Simulation summary

[PET-OMAD-S (machine-learned potential)] MnP-type ZrTe: heat of formation = -0.9 eV/atom
[MS0] Ta8MnFeP2 (P422), 1 + 1 superlattice: density of states N(E) averaged over approximately EF ± 0.4 eV = 0.759 states/eV per atom, spin polarization around the Fermi energy = -8.81 %, largest local magnetic moment (spin contribution) = 1.382 μB
[r2SCAN] CaLaTeSe (P4/mmm), 1 + 1 superlattice: volume per atom = 31 A^3/atom
[PBEsol] SrSe2Te (P-421m): heat of formation = -1.0 eV/atom
[rMS-RPBEl] HfTiRhAu3 (P4mm), 1 + 1 superlattice: volume per atom = 17 A^3/atom
[PBEsol] SrMg2AsP (Cmmm), 1 + 1 superlattice: heat of formation = -0.8 eV/atom
[PBEsol] IrGe (Pnma) (remark: doubtful): refractive index at a wavelength of 589 nm = 3.395
[PBEsol] Pt3Mg2In (P4/mmm): volume per atom = 16 A^3/atom